RPA@r2SCAN run on cubic MoC (space group Fm-3m) finished: E − E(WC-type) = 290.9 meV/atom